Calculated properties

Calculations on MgAl2GeO6 (R3) with r²SCAN yield an energy of formation of -2.8 eV/atom.
With r2SCAN+rVV10, we obtain for AgIBr (Cmce) an energy of formation of -0.3 eV/atom.
With r2SCAN+rVV10, we obtain for NiTeO3 (R-3) an energy of formation of -1.2 eV/atom.
With r²SCAN, we obtain for copper manganite (Imma) an energy of formation of -1.7 eV/atom.
Calculations on KCoMn2O6 (P63/mcm) with r²SCAN yield an energy of formation of -1.9 eV/atom.
Calculations on NaEuAu2 (Cmcm) with GGA-PBE yield an energy of formation of -0.6 eV/atom.
Calculations on Nb6PtAu (Pm-3) with r²SCAN yield an energy of formation of -0.3 eV/atom.
Calculations on Cs3AgSn4 (Pmmn) with r²SCAN yield an energy of formation of -0.4 eV/atom.
Calculations on TaNbBe4 (F-43m) with r²SCAN yield an energy of formation of -0.2 eV/atom.
With GGA-PBE, we obtain for CaLa2NiO6 (P21/c) an energy of formation of -2.5 eV/atom.
With GGA-PBE, we obtain for Ca2As (I4/mmm) an energy of formation of -0.9 eV/atom.
Calculations on magnesium hydroxide chloride (P63mc) with rev-vdW-DF2 yield an energy of formation of -1.9 eV/atom. In experiments on Mg(OH)Cl (phase not stated), the formation enthalpy is -191.3 kcal/mol (298 K).
With r²SCAN, we obtain for BaAuPb (P63/mmc) an energy of formation of -0.7 eV/atom.
Calculations on CaYH5 (P4/mmm) with r2SCANh yield an energy of formation of -0.7 eV/atom.
Calculations on Zr10Sb7 (P-31m) with r²SCAN yield an energy of formation of -0.8 eV/atom.
Calculations on CaLaNi10 (Immm) with r²SCAN yield an energy of formation of -0.2 eV/atom.
With r2SCAN+rVV10, we obtain for K2Ra2V3F12 (I4/mmm) an energy of formation of -3.4 eV/atom.
With HSEsol, we obtain for FrTaCl6 (C2/c) an energy of formation of -1.7 eV/atom.
Calculations on beryllium fluoride (P63/mmc) with r²SCAN yield an energy of formation of -3.5 eV/atom. Measurements on BeF2 (tetragonal) find a formation enthalpy of -1035 kJ/mol.
Calculations on Li5Ni2H13 (P4/m) with r²SCAN yield an energy of formation of -0.2 eV/atom.
With r²SCAN, we obtain for Ta6Zn7 (R-3m) an energy of formation of -0.2 eV/atom.
Calculations on Pr2CoRuO6 (P21/c) with r2SCAN+U yield an energy of formation of -2.5 eV/atom.
Calculations on AlF3·H2O (Cm) with r2SCAN+rVV10 yield an energy of formation of -2.7 eV/atom.
Calculations on ZrTeI2 (C2/m) with HSE yield an energy of formation of -1.1 eV/atom.
With r2SCAN+U, we obtain for CaFeCrO4 (Pnma) an energy of formation of -2.5 eV/atom.
With r2SCAN+rVV10, we obtain for TlInF6 (R-3) an energy of formation of -2.4 eV/atom.
With PBE0, we obtain for Lu3Ga2B3O12 (Ia-3d) an energy of formation of -2.8 eV/atom.
With HSE, we obtain for CuAuS (I4/mmm) (NM calculation) an energy of formation of -0.1 eV/atom.
With GGA-PBE, we obtain for Ta2CTe2 (P-3m1) an energy of formation of -0.5 eV/atom.
With r²SCAN, we obtain for LiSrAgC4 (P1) an energy of formation of 0.2 eV/atom.
With HSE06+D3, we obtain for zirconium triselenide (P21/m) an energy of formation of -1.3 eV/atom.
Calculations on Ba2Cu2H5Br (P63/mmc) with r2SCAN+rVV10 yield an energy of formation of -0.6 eV/atom.